Calculated properties

Crystal & Symmetry & Theory & Result & experimental value \\
\hline
manganese sulfate & Imma & r²SCAN & ρ$_{calc}$ 3.04 g cm⁻³; crystal binding energy relative to isolated atoms 4.62 eV atom⁻¹ & MnSO4 (α, Cmcm): density 3.46 g/cm³ (X-ray density, from lattice constants) \\
Ba3 O12 Os2 Zr2 & P$\bar{4}$m2 & r²SCAN & ρ$_{calc}$ 7.22 g cm⁻³; signed distance to the hull of all other phases (positive above) 23 meV/atom; crystal binding energy relative to isolated atoms 6.25 eV atom⁻¹ & - \\
Mg1 Pd1 Y1 & P$\bar{6}$2m & PBE & ρ$_{calc}$ 5.55 g cm⁻³; signed distance to the hull of all other phases (positive above) -25 meV/atom; crystal binding energy relative to isolated atoms 3.82 eV atom⁻¹; N(E$_F$) 0.89 per eV per atom & - \\
Eu2AlTaO6 & C2/m & PBE & ρ$_{calc}$ 8.41 g cm⁻³; signed distance to the hull of all other phases (positive above) -17 meV/atom; crystal binding energy relative to isolated atoms 6.43 eV atom⁻¹ & - \\
manganese(III) oxide & Pca2$_1$ & r²SCAN+U & ρ$_{calc}$ 5.27 g cm⁻³; signed distance to the hull of all other phases (positive above) 66 meV/atom & Mn2O3 (bixbyite, Tl2O3 type, Ia-3): density 5.032 g/cm³ (298 K, X-ray density) \\
barium pyrosulfate & P2$_1$/m & PBE & ρ$_{calc}$ 2.67 g cm⁻³; signed distance to the hull of all other phases (positive above) -8 meV/atom; crystal binding energy relative to isolated atoms 4.78 eV atom⁻¹ & - \\
As1 La4 Te3 & P6$_3$/mmc & r²SCAN & ρ$_{calc}$ 6.33 g cm⁻³; signed distance to the hull of all other phases (positive above) 21 meV/atom; crystal binding energy relative to isolated atoms 5.02 eV atom⁻¹; N(E$_F$) 0.47 per eV per atom & - \\
silver tantalate & Pnma & r²SCAN & ρ$_{calc}$ 9.24 g cm⁻³; signed distance to the hull of all other phases (positive above) -1 meV/atom; crystal binding energy relative to isolated atoms 6.10 eV atom⁻¹ & AgTaO3 (perovskite type): density 9.244 g/cm³ (X-ray cell volume) \\
Co1 La8 O1 & P$\bar{3}$m1 & r²SCAN & ρ$_{calc}$ 6.08 g cm⁻³; signed distance to the hull of all other phases (positive above) 73 meV/atom; crystal binding energy relative to isolated atoms 4.47 eV atom⁻¹; N(E$_F$) 0.89 per eV per atom & - \\
UPtAs & Cc & r²SCAN & ρ$_{calc}$ 13.17 g cm⁻³; signed distance to the hull of all other phases (positive above) 38 meV/atom; crystal binding energy relative to isolated atoms 5.65 eV atom⁻¹; N(E$_F$) 0.72 per eV per atom & - \\
Br4 O4 Pb4 Si1 & P2$_1$/c & r²SCAN+rVV10 & ρ$_{calc}$ 6.80 g cm⁻³; signed distance to the hull of all other phases (positive above) -9 meV/atom; crystal binding energy relative to isolated atoms 4.30 eV atom⁻¹ & - \\
ordered Ba$_{0.5}$Sr$_{0.5}$F$_2$ & P$\bar{6}$ & r²SCAN & ρ$_{calc}$ 5.12 g cm⁻³; crystal binding energy relative to isolated atoms 5.38 eV atom⁻¹ & - \\
cerium disilicide & Cmcm & r²SCAN & ρ$_{calc}$ 5.01 g cm⁻³; signed distance to the hull of all other phases (positive above) 215 meV/atom; crystal binding energy relative to isolated atoms 4.90 eV atom⁻¹; N(E$_F$) 0.92 per eV per atom & CeSi2 (tetragonal, I41/amd): density 5.45 g/cm³ (theoretical density) \\
As1 Cs1 Mg1 O4 & P2$_1$/c & r²SCAN & ρ$_{calc}$ 3.81 g cm⁻³; signed distance to the hull of all other phases (positive above) -46 meV/atom; crystal binding energy relative to isolated atoms 4.51 eV atom⁻¹ & - \\
Bi2 Ga1 O6 & P4$_2$/mnm & r²SCAN & ρ$_{calc}$ 8.33 g cm⁻³; signed distance to the hull of all other phases (positive above) 95 meV/atom; crystal binding energy relative to isolated atoms 3.94 eV atom⁻¹; N(E$_F$) 0.27 per eV per atom & - \\
Cr2MoN4 & Fd-3m & r²SCAN & ρ$_{calc}$ 5.84 g cm⁻³; crystal binding energy relative to isolated atoms 5.16 eV atom⁻¹ & - \\
barium zirconium borate & R$\bar{3}$c & PBE & ρ$_{calc}$ 4.26 g cm⁻³; signed distance to the hull of all other phases (positive above) -24 meV/atom; crystal binding energy relative to isolated atoms 6.87 eV atom⁻¹ & - \\
Hf2TcCu & Fm-3m & r²SCAN & ρ$_{calc}$ 12.68 g cm⁻³; signed distance to the hull of all other phases (positive above) 37 meV/atom; crystal binding energy relative to isolated atoms 6.11 eV atom⁻¹; N(E$_F$) 0.63 per eV per atom & - \\
Co2 Ge1 Ti1 & Fm$\bar{3}$m & r²SCAN & ρ$_{calc}$ 8.10 g cm⁻³; signed distance to the hull of all other phases (positive above) -50 meV/atom; crystal binding energy relative to isolated atoms 5.01 eV atom⁻¹; N(E$_F$) 0.20 per eV per atom & - \\
BaCrF6 & C2/m & r²SCAN+U & ρ$_{calc}$ 4.53 g cm⁻³; signed distance to the hull of all other phases (positive above) -89 meV/atom & - \\
B1 N1 U1 & Cmcm & r²SCAN & ρ$_{calc}$ 12.22 g cm⁻³; signed distance to the hull of all other phases (positive above) -39 meV/atom; crystal binding energy relative to isolated atoms 6.70 eV atom⁻¹; N(E$_F$) 0.28 per eV per atom & density 12.39 g/cm³ (orthorhombic, X-ray density from lattice parameters, X-ray diffraction) \\
Cu1 F4 Mn1 & P$\bar{1}$ & r²SCAN+U & ρ$_{calc}$ 4.42 g cm⁻³; signed distance to the hull of all other phases (positive above) 25 meV/atom & - \\
c-hafnium oxide & - & PBE & ρ$_{calc}$ 10.56 g cm⁻³; signed distance to the hull of all other phases (positive above) 94 meV/atom; crystal binding energy relative to isolated atoms 7.59 eV atom⁻¹ & density 10.43 g/cm³ (cubic); HfO2 (phase not stated): cohesive energy 7.815 eV per atom (heats of formation) \\
barium titanate & P4$_1$ & PBE & ρ$_{calc}$ 5.79 g cm⁻³; signed distance to the hull of all other phases (positive above) -24 meV/atom; crystal binding energy relative to isolated atoms 6.41 eV atom⁻¹ & BaTiO3 (phase not stated): density 5.9 g/cm³ (described as isotropic) \\
Ca3 Ru2 Si6 Tc4 & I4/mmm & r²SCAN & ρ$_{calc}$ 5.67 g cm⁻³; signed distance to the hull of all other phases (positive above) 18 meV/atom; crystal binding energy relative to isolated atoms 5.37 eV atom⁻¹; N(E$_F$) 0.46 per eV per atom & - \\
Al1 Cu2 Na1 P2 & Ibam & vdW-DF3-opt2 & ρ$_{calc}$ 3.39 g cm⁻³; signed distance to the hull of all other phases (positive above) 154 meV/atom & - \\
Be1 C1 Li2 & P6$_3$/mmc & r²SCAN+rVV10 & ρ$_{calc}$ 1.76 g cm⁻³; signed distance to the hull of all other phases (positive above) 112 meV/atom; crystal binding energy relative to isolated atoms 3.74 eV atom⁻¹; N(E$_F$) 0.06 per eV per atom & - \\
Lu2 O12 S3 & C2 & r²SCAN+rVV10 & ρ$_{calc}$ 4.27 g cm⁻³; signed distance to the hull of all other phases (positive above) 87 meV/atom; crystal binding energy relative to isolated atoms 5.33 eV atom⁻¹ & - \\
Cu1 Te2 Y1 & P3m1 & r²SCAN & ρ$_{calc}$ 5.99 g cm⁻³; signed distance to the hull of all other phases (positive above) 29 meV/atom & - \\
calcium copper oxychloride & I4/mmm & r²SCAN & ρ$_{calc}$ 3.63 g cm⁻³; signed distance to the hull of all other phases (positive above) -1 meV/atom; crystal binding energy relative to isolated atoms 4.67 eV atom⁻¹ & - \\
B2 Li3 O6 Sc1 & P2$_1$/c & r²SCAN+rVV10 & ρ$_{calc}$ 2.68 g cm⁻³; signed distance to the hull of all other phases (positive above) 8 meV/atom; crystal binding energy relative to isolated atoms 6.06 eV atom⁻¹ & - \\
rhombohedral cuprous ferrite & - & r²SCAN+rVV10 & ρ$_{calc}$ 5.61 g cm⁻³; crystal binding energy relative to isolated atoms 4.93 eV atom⁻¹ & density 5.41 g/cm³ (delafossite, natural mineral) \\